With DFT-r2SCAN, we obtain for a Hf_Si-P_Si pair in alpha-quartz SiO2 (charge +1, atom: O with 1 P at 1.51 Å and 1 Hf at 2.00 Å, 1.5 Å from the defect) a net Bader charge on O in the ground state of -1.45 e and a defect-induced change in the Bader charge on oxygen of 0.17 e.